mBEEF run on Ta2InC in R3m, no. 160 finished: V/N = 15.2 Å3/atom
r2SCAN meta-GGA run on YCuSe2 in R-3m, no. 166 finished: calculated minimum direct band gap = 2.420 eV